Relaxed structures from a DFT study of RhF6 adsorbed on Al/Rh-terminated RhAl(110) precovered with 9.9 F per nm²

They can include metastable forms and reference structures, such as a clean host or a free molecule. Learned potentials proposed many of the starting structures, and made any amorphous part.

A slab (Al32F16Rh33), relaxed in rev-vdW-DF2 with the first 32 atoms held:
81
Lattice="10.3569 0 0 -3.4523 9.7646 0 0 0 25" pbc="T T F"
Rh 0.863 1.221 6
Al 3.452 1.221 6
Rh 6.042 1.221 6
Al 8.631 1.221 6
Al 0 3.662 6
Rh 2.589 3.662 6
Al 5.178 3.662 6
Rh 7.768 3.662 6
Rh -0.863 6.103 6
Al 1.726 6.103 6
Rh 4.315 6.103 6
Al 6.905 6.103 6
Al -1.726 8.544 6
Rh 0.863 8.544 6
Al 3.452 8.544 6
Rh 6.042 8.544 6
Al 0 0 8.114
Rh 2.589 0 8.114
Al 5.178 0 8.114
Rh 7.768 0 8.114
Rh -0.863 2.441 8.114
Al 1.726 2.441 8.114
Rh 4.315 2.441 8.114
Al 6.905 2.441 8.114
Al -1.726 4.882 8.114
Rh 0.863 4.882 8.114
Al 3.452 4.882 8.114
Rh 6.042 4.882 8.114
Rh -2.589 7.324 8.114
Al 0 7.324 8.114
Rh 2.589 7.324 8.114
Al 5.179 7.324 8.114
Rh 0.886 1.212 10.196
Al 3.487 1.22 10.243
Rh 6.043 1.214 10.169
Al 8.608 1.215 10.213
Al -0.016 3.669 10.156
Rh 2.574 3.651 10.197
Al 5.174 3.662 10.203
Rh 7.755 3.687 10.192
Rh -0.87 6.119 10.195
Al 1.739 6.093 10.219
Rh 4.323 6.101 10.167
Al -1.728 8.549 10.187
Rh 0.887 8.522 10.187
Al 3.431 8.548 10.229
Rh 6.062 8.538 10.166
Al 6.913 6.103 10.258
Rh 9.512 2.38 12.095
Rh 0.767 4.873 12.086
Rh 2.658 7.237 12.139
Rh -0.714 9.663 12.147
Rh 4.337 2.479 12.186
Rh 5.901 4.885 12.196
Rh -2.512 7.38 12.175
Rh 4.517 9.654 12.163
Al 1.799 2.315 12.483
Al 8.547 4.861 12.535
Al 5.287 7.316 12.464
Al 0.16 7.374 12.668
Al 10.138 0.287 13.448
Al 4.744 0.215 13.636
F 6.249 2.799 13.589
F 1.61 3.625 13.629
F -0.712 6.125 13.745
F 6.579 0.373 13.924
F 1.367 1.088 13.897
F 8.498 3.728 14.125
F 7.245 8.538 14.074
Al 7.81 1.993 14.185
F 2.825 6.111 14.19
F 1.082 8.253 14.166
Al 4.399 5.414 14.286
F 5.092 7.112 14.311
F 9.184 1.01 14.86
F 3.648 3.853 14.892
F 4.505 1.02 15.215
F 5.742 4.89 15.441
Rh 5.28 2.916 15.482
F 7.124 2.128 15.834
F 4.572 2.995 17.224

A slab (Al32F16Rh33), relaxed in rev-vdW-DF2 with the first 32 atoms held:
81
Lattice="10.3569 0 0 -3.4523 9.7646 0 0 0 25" pbc="T T F"
Rh 0.863 1.221 6
Al 3.452 1.221 6
Rh 6.042 1.221 6
Al 8.631 1.221 6
Al 0 3.662 6
Rh 2.589 3.662 6
Al 5.178 3.662 6
Rh 7.768 3.662 6
Rh -0.863 6.103 6
Al 1.726 6.103 6
Rh 4.315 6.103 6
Al 6.905 6.103 6
Al -1.726 8.544 6
Rh 0.863 8.544 6
Al 3.452 8.544 6
Rh 6.042 8.544 6
Al 0 0 8.114
Rh 2.589 0 8.114
Al 5.178 0 8.114
Rh 7.768 0 8.114
Rh -0.863 2.441 8.114
Al 1.726 2.441 8.114
Rh 4.315 2.441 8.114
Al 6.905 2.441 8.114
Al -1.726 4.882 8.114
Rh 0.863 4.882 8.114
Al 3.452 4.882 8.114
Rh 6.042 4.882 8.114
Rh -2.589 7.324 8.114
Al 0 7.324 8.114
Rh 2.589 7.324 8.114
Al 5.179 7.324 8.114
Rh 6.084 1.203 10.114
Al -1.73 8.579 10.149
Al 3.464 1.176 10.193
Rh 0.846 1.261 10.193
Al 5.2 3.647 10.229
Al -0.023 3.68 10.168
Rh 2.588 3.679 10.229
Rh 7.763 3.651 10.162
Rh -0.86 6.107 10.174
Al 1.748 6.115 10.233
Rh 4.359 6.085 10.202
Rh 0.863 8.513 10.203
Al 3.411 8.512 10.235
Rh 6.032 8.546 10.192
Al 8.634 1.181 10.291
Al 6.967 6.079 10.263
Rh 2.494 0.011 12.099
Rh 4.301 2.371 12.08
Rh 0.758 4.906 12.092
Rh -2.396 7.361 12.14
Rh 9.333 2.542 12.151
Rh 6.203 4.773 12.21
Rh 2.7 7.183 12.251
Rh 4.258 9.638 12.269
Al 5.344 7.314 12.38
Al 1.656 2.387 12.53
Al 3.45 4.776 12.554
Al 0.195 7.489 12.767
F 5.557 0.606 12.927
Al 7.239 2.901 13.423
Al 9.718 0.413 13.647
F 2.233 3.749 13.659
F -2.78 9.031 13.677
F 4.591 4.842 13.874
F 0.562 1.795 13.976
Al 8.234 5.699 14.016
F -0.295 6.102 14.011
F 0.54 8.763 14.118
F 5.55 7.264 14.166
F 2.768 7.131 14.419
Al 4.974 0.559 14.572
F 8.277 3.958 14.557
F 6.258 2.123 14.66
Rh 4.127 8.485 14.828
F 3.644 1.518 14.866
F 9.011 0.203 15.238
F 7.785 6.471 15.41
F 2.581 9.563 15.675
F 4.324 7.874 16.641

A slab (Al32F16Rh33), relaxed in rev-vdW-DF2 with the first 32 atoms held:
81
Lattice="10.3569 0 0 -3.4523 9.7646 0 0 0 25" pbc="T T F"
Rh 0.863 1.221 6
Al 3.452 1.221 6
Rh 6.042 1.221 6
Al 8.631 1.221 6
Al 0 3.662 6
Rh 2.589 3.662 6
Al 5.178 3.662 6
Rh 7.768 3.662 6
Rh -0.863 6.103 6
Al 1.726 6.103 6
Rh 4.315 6.103 6
Al 6.905 6.103 6
Al -1.726 8.544 6
Rh 0.863 8.544 6
Al 3.452 8.544 6
Rh 6.042 8.544 6
Al 0 0 8.114
Rh 2.589 0 8.114
Al 5.178 0 8.114
Rh 7.768 0 8.114
Rh -0.863 2.441 8.114
Al 1.726 2.441 8.114
Rh 4.315 2.441 8.114
Al 6.905 2.441 8.114
Al -1.726 4.882 8.114
Rh 0.863 4.882 8.114
Al 3.452 4.882 8.114
Rh 6.042 4.882 8.114
Rh -2.589 7.324 8.114
Al 0 7.324 8.114
Rh 2.589 7.324 8.114
Al 5.179 7.324 8.114
Rh 0.869 1.221 10.151
Rh 6.032 1.237 10.16
Al 8.614 1.214 10.243
Rh 2.606 3.644 10.176
Al 0 3.67 10.193
Al 5.194 3.658 10.211
Rh 7.791 3.67 10.201
Rh -0.863 6.114 10.19
Al 1.755 6.104 10.175
Rh 4.336 6.091 10.184
Al 6.902 6.09 10.21
Al 3.413 8.542 10.178
Rh 6.042 8.543 10.201
Al -1.736 8.557 10.196
Rh 0.831 8.559 10.207
Al 3.478 1.217 10.317
Rh -0.712 2.305 12.149
Rh 0.903 4.909 12.076
Rh -2.554 7.3 12.118
Rh 2.574 7.323 12.099
Rh 4.349 9.64 12.134
Rh 6.138 4.804 12.161
Rh -0.949 9.747 12.228
Rh 4.27 2.665 12.265
Al 1.764 2.448 12.473
Al 5.139 7.181 12.492
Al -1.645 4.803 12.563
Al 0.032 7.416 12.649
Al 10.063 0.072 13.367
Al 4.497 0.338 13.716
F 6.274 2.869 13.652
F 4.603 5.854 13.735
F 6.356 0.393 13.834
F -0.858 6.148 13.763
F 6.141 8.068 13.842
F 8.656 3.47 14.041
Al 3.274 4.434 13.954
F 2.085 5.678 14.086
F 0.941 8.309 14.106
F 1.227 0.016 14.193
Al 7.723 1.861 14.155
F 1.93 3.085 14.176
F 9.067 0.799 14.75
F 4.304 1.116 15.26
F 3.793 4.154 15.591
Rh 5.415 2.96 15.698
F 7.124 1.913 15.816
F 6.447 4.534 15.826
F 4.9 2.751 17.479

A slab (Al32F16Rh33, net moment 0.7 μB), relaxed in rev-vdW-DF2 with the first 32 atoms held:
81
Lattice="10.3569 0 0 -3.4523 9.7646 0 0 0 25" pbc="T T F"
Rh 0.863 1.221 6
Al 3.452 1.221 6
Rh 6.042 1.221 6
Al 8.631 1.221 6
Al 0 3.662 6
Rh 2.589 3.662 6
Al 5.178 3.662 6
Rh 7.768 3.662 6
Rh -0.863 6.103 6
Al 1.726 6.103 6
Rh 4.315 6.103 6
Al 6.905 6.103 6
Al -1.726 8.544 6
Rh 0.863 8.544 6
Al 3.452 8.544 6
Rh 6.042 8.544 6
Al 0 0 8.114
Rh 2.589 0 8.114
Al 5.178 0 8.114
Rh 7.768 0 8.114
Rh -0.863 2.441 8.114
Al 1.726 2.441 8.114
Rh 4.315 2.441 8.114
Al 6.905 2.441 8.114
Al -1.726 4.882 8.114
Rh 0.863 4.882 8.114
Al 3.452 4.882 8.114
Rh 6.042 4.882 8.114
Rh -2.589 7.324 8.114
Al 0 7.324 8.114
Rh 2.589 7.324 8.114
Al 5.179 7.324 8.114
Rh 0.866 1.232 10.136
Rh 6.054 8.527 10.147
Rh 6.037 1.212 10.222
Al 8.664 1.206 10.206
Rh 7.761 3.638 10.224
Al -0.035 3.676 10.235
Rh 2.582 3.672 10.174
Al 5.163 3.679 10.173
Rh -0.86 6.125 10.201
Al 1.75 6.08 10.228
Rh 4.34 6.113 10.19
Rh 0.861 8.544 10.243
Al 3.452 8.532 10.174
Al -1.734 8.56 10.181
Al 3.453 1.227 10.255
Al 6.927 6.068 10.264
Rh 2.375 0.073 12.148
Rh -0.735 2.307 12.145
Rh 4.378 2.525 12.142
Rh 2.616 7.327 12.134
Rh 7.64 7.466 12.136
Rh 4.465 9.612 12.095
Rh 0.966 4.863 12.182
Rh 5.973 4.875 12.173
Al 5.117 0.04 12.483
Al 6.985 2.284 12.506
Al 1.796 2.498 12.508
Al 0.039 7.318 12.513
Al 5.236 7.263 12.868
Al 6.76 9.611 13.506
F 6.217 0.927 13.707
F 0.811 8.655 13.693
F -0.749 4.298 13.794
F -1.11 6.762 13.824
F 7.254 3.447 13.867
Al 8.126 5.182 13.863
F 4.119 3.935 13.977
Al 2.778 5.036 13.954
F 3.965 6.482 13.968
F 1.825 2.586 14.3
F 5.79 8.28 14.332
F 9.625 1.199 14.539
F -2.111 9.521 14.528
F 7.19 5.75 15.111
F 1.882 5.416 15.292
Rh 0.969 1.415 15.831
F 2.63 1.395 16.667
F 0.383 2.95 16.693
F 0.163 0.256 17.041

A slab (Al32F10Rh32), relaxed in rev-vdW-DF2 with the first 32 atoms held:
74
Lattice="10.3569 0 0 -3.4523 9.7646 0 0 0 25" pbc="T T F"
Rh 0.863 1.221 6
Al 3.452 1.221 6
Rh 6.042 1.221 6
Al 8.631 1.221 6
Al 0 3.662 6
Rh 2.589 3.662 6
Al 5.178 3.662 6
Rh 7.768 3.662 6
Rh -0.863 6.103 6
Al 1.726 6.103 6
Rh 4.315 6.103 6
Al 6.905 6.103 6
Al -1.726 8.544 6
Rh 0.863 8.544 6
Al 3.452 8.544 6
Rh 6.042 8.544 6
Al 0 0 8.114
Rh 2.589 0 8.114
Al 5.178 0 8.114
Rh 7.768 0 8.114
Rh -0.863 2.441 8.114
Al 1.726 2.441 8.114
Rh 4.315 2.441 8.114
Al 6.905 2.441 8.114
Al -1.726 4.882 8.114
Rh 0.863 4.882 8.114
Al 3.452 4.882 8.114
Rh 6.042 4.882 8.114
Rh -2.589 7.324 8.114
Al 0 7.324 8.114
Rh 2.589 7.324 8.114
Al 5.179 7.324 8.114
Rh 7.776 3.667 10.143
Rh 0.844 1.237 10.194
Al 3.46 1.224 10.236
Rh 6.034 1.203 10.209
Al 8.616 1.208 10.243
Rh 2.61 3.647 10.17
Al 5.201 3.644 10.241
Al 0.018 3.685 10.181
Rh -0.856 6.132 10.23
Al 1.754 6.083 10.21
Rh 4.355 6.061 10.2
Rh 0.854 8.54 10.212
Al 3.45 8.532 10.173
Rh 6.046 8.527 10.159
Al -1.753 8.565 10.192
Al 6.92 6.095 10.271
Rh 2.67 7.262 12.124
Rh -0.894 9.738 12.135
Rh 4.325 2.463 12.188
Rh 9.397 2.513 12.157
Rh 6.223 4.721 12.201
Rh 1.016 4.804 12.171
Rh -2.592 7.435 12.186
Rh 4.466 9.61 12.17
Al 1.678 2.406 12.439
Al -1.646 4.943 12.443
Al 5.213 0.051 12.473
Al 5.206 7.157 12.458
Al 0.067 7.3 12.532
Al 9.943 0.422 13.642
F -0.687 6.072 13.745
F 0.975 8.493 13.705
Al 7.556 2.045 13.796
Al 3.114 5.268 13.765
F 6.149 0.843 13.936
F 1.083 1.461 14.005
F 3.692 3.647 14.04
F 4.801 6.083 13.959
F 7.126 8.719 14.259
F 6.881 3.344 14.626
F 8.757 1.129 14.891
F 2.265 5.828 15.092
